Simulation summary

r²SCAN run on V_O + N near the interface of a-SiO₂ on a-InGaZnO₄ (model 2), 6.6 Å from interface 1 on the amorphous InGaZnO₄ side (remark: one site in one model; the glass itself may hold the carrier; includes a wider rearrangement of the stack; an unsure charge correction; the same calculation in HSE06 missed its lab check) finished: transition level above valence band of amorphous InGaZnO4 (+4/-1) = 0.75 eV
TASK run on Al on Ga's site near the interface of amorphous Al2O3 on amorphous InGaZnO4, 2.2 Å into the amorphous InGaZnO4 from interface 1 (remark: one site in one model; includes a wider rearrangement of the stack; the same calculation in HSE06 missed its lab check) finished: transition level above valence band of amorphous InGaZnO4 (+2/0) = 0.34 eV